{"formula": "bare Ir(111)", "case": "N atom (bonded to 3 Ir of the surface) of adsorbed atomic N, coverage 0.98 per nm²", "xc": "r2SCAN+rVV10", "d(N–Ir_surf) [angstrom]": 1.94, "height above the topmost non-hydrogen atom of the adsorbate-free surface [angstrom]": 1.1}